{"compound": "AgPtY2", "space_group": "No. 225", "method": "r²SCAN", "R at λ = 450 nm [%]": 25, "R at λ = 550 nm [%]": 29, "R at λ = 633 nm [%]": 58, "R at λ = 650 nm [%]": 65}
{"compound": "ScZrPtZn", "space_group": "Pmmm", "method": "r²SCAN", "R at λ = 450 nm [%]": 43, "R at λ = 550 nm [%]": 49, "R at λ = 633 nm [%]": 55, "R at λ = 650 nm [%]": 56}
{"compound": "Bi2Te", "space_group": "No. 141", "method": "r²SCAN+rVV10", "R at λ = 450 nm [%]": 60, "R at λ = 550 nm [%]": 60, "R at λ = 633 nm [%]": 64, "R at λ = 650 nm [%]": 64}
{"compound": "Zr2In9", "space_group": "P-3m1", "method": "r²SCAN", "R at λ = 450 nm [%]": 61, "R at λ = 550 nm [%]": 65, "R at λ = 633 nm [%]": 65, "R at λ = 650 nm [%]": 65}
{"compound": "AuTaS2", "space_group": "P63/mmc", "method": "r²SCAN", "R at λ = 450 nm [%]": 31, "R at λ = 550 nm [%]": 43, "R at λ = 633 nm [%]": 43, "R at λ = 650 nm [%]": 43}
{"compound": "Ti3Pd", "space_group": "Pm-3n", "method": "r²SCAN", "R at λ = 450 nm [%]": 46, "R at λ = 550 nm [%]": 63, "R at λ = 633 nm [%]": 67, "R at λ = 650 nm [%]": 67}
{"compound": "Ga12RhSc4", "space_group": "No. 229", "method": "r²SCAN", "R at λ = 450 nm [%]": 53, "R at λ = 550 nm [%]": 56, "R at λ = 633 nm [%]": 56, "R at λ = 650 nm [%]": 57}
{"compound": "ordered YAs0.2P0.8", "space_group": "No. 71", "method": "r²SCAN", "R at λ = 450 nm [%]": 34, "R at λ = 550 nm [%]": 34, "R at λ = 633 nm [%]": 37, "R at λ = 650 nm [%]": 37}
{"compound": "Sc8As4S3", "space_group": "No. 12", "method": "r²SCAN", "R at λ = 450 nm [%]": 32, "R at λ = 550 nm [%]": 32, "R at λ = 633 nm [%]": 23, "R at λ = 650 nm [%]": 23}
{"compound": "ZnAgLaSr", "space_group": "No. 99", "method": "r²SCAN", "R at λ = 450 nm [%]": 47, "R at λ = 550 nm [%]": 57, "R at λ = 633 nm [%]": 63, "R at λ = 650 nm [%]": 63}
{"compound": "NiCaGeH", "space_group": "No. 129", "method": "r²SCAN", "R at λ = 450 nm [%]": 32, "R at λ = 550 nm [%]": 41, "R at λ = 633 nm [%]": 50, "R at λ = 650 nm [%]": 51}
{"compound": "YLa2S3", "space_group": "No. 164", "method": "r²SCAN", "R at λ = 450 nm [%]": 26, "R at λ = 550 nm [%]": 39, "R at λ = 633 nm [%]": 67, "R at λ = 650 nm [%]": 71}